DFT results

TPSS gives IrPdSi (No. 129) a mean density of states in a window of roughly ±0.2 eV centred on EF of 0.689 states/eV per atom.
GGA-PBEsol predicts that ZrNiGe4 (P4/mmm) (+2% biaxial strain in the (001) plane, other dimensions held) has a mean density of states in a window of roughly ±0.2 eV centred on EF of 0.460 states/eV per atom, a ΔE vs. the undeformed cell of 8.642 meV atom⁻¹ and an average in-plane normal stress (+ tensile, − compressive) of 4.146 GPa.
GGA-PBEsol gives TiCo2As2 (P-3m1) (+0.5% uniaxial strain along [1-100]) a mean density of states in a window of roughly ±0.2 eV centred on EF of 0.813 states/eV per atom, a ΔE vs. the undeformed cell of 0.136 meV atom⁻¹ and a uniaxial stress (+ tensile, − compressive) of 0.707 GPa.
GGA-PBEsol predicts that CrIr3Ru2 (No. 38) has a mean density of states in a window of roughly ±0.2 eV centred on EF of 0.755 states/eV per atom.
SCAN gives TaC (No. 63) (with the lattice vectors of TaB) a mean density of states in a window of roughly ±0.2 eV centred on EF of 0.476 states/eV per atom and an average electron speed at the Fermi level of 6.565 10⁵ m/s.
GGA-PBEsol gives Au2CuSn4 (No. 12) (ε_biax = +1.5% in the (010) plane) a mean density of states in a window of roughly ±0.2 eV centred on EF of 0.342 states/eV per atom and an average in-plane normal stress (+ tensile, − compressive) of 1.470 GPa.
r²SCAN gives RhPt2AlGa (No. 65) (ε_biax = -1.2% in the (100) plane) a mean density of states in a window of roughly ±0.2 eV centred on EF of 0.236 states/eV per atom, a ΔE vs. the undeformed cell of 3.874 meV atom⁻¹ and an average in-plane normal stress (+ tensile, − compressive) of -3.284 GPa.
LDA predicts that In2GaPBi2 (No. 119) has a mean density of states in a window of roughly ±0.2 eV centred on EF of 0.097 states/eV per atom, a Voigt–Reuss–Hill shear modulus of 22.73 GPa, a VRH Young's modulus of 59.21 GPa, a stiffness matrix element C11 of 83.23 GPa, a stiffness matrix element C12 of 28.06 GPa and a stiffness matrix element C13 of 38.77 GPa.
MS2 predicts that D019 V3Sn (No. 194) (ε_biax = -1% in the (0001) plane) has a mean density of states in a window of roughly ±0.2 eV centred on EF of 1.137 states/eV per atom.
PBEsol+SOC gives Eu2CN2O2 (P-3m1) a mean density of states in a window of roughly ±0.2 eV centred on EF of 1.536 states/eV per atom, a largest atomic spin magnetic moment of 5.998 Bohr magnetons and a maximum absolute local orbital moment of 1.110 Bohr magnetons.
r²SCAN+rVV10 gives La4PtCu2Pd (No. 25) a mean density of states in a window of roughly ±0.2 eV centred on EF of 0.900 states/eV per atom.
optB86b-vdW predicts that PtO2F (C2221) has a mean density of states in a window of roughly ±0.2 eV centred on EF of 0.736 states/eV per atom.
AM05 gives Ti3Pd5 (P4/mmm) (+2.4% uniaxial strain along [100]) a mean density of states in a window of roughly ±0.2 eV centred on EF of 0.733 states/eV per atom.
r²SCAN predicts that MnAgCuAl (F-43m) (+2% biaxial strain in the (001) plane) has a mean density of states in a window of roughly ±0.2 eV centred on EF of 0.336 states/eV per atom, an average electron speed at the Fermi level of 8.259 10⁵ m/s, a spin polarization around the Fermi energy of -21.37 %, a largest atomic spin magnetic moment of 3.892 Bohr magnetons, a ΔE vs. the undeformed cell of 1.428 meV atom⁻¹ and an average in-plane normal stress (+ tensile, − compressive) of 0.964 GPa.
PBEsol+SOC predicts that CaAuZn2Ge (No. 107) has a mean density of states in a window of roughly ±0.2 eV centred on EF of 0.335 states/eV per atom.
LDA (VWN) gives Re3Si (Fm-3m) a mean density of states in a window of roughly ±0.2 eV centred on EF of 0.806 states/eV per atom and an average electron speed at the Fermi level of 3.878 10⁵ m/s.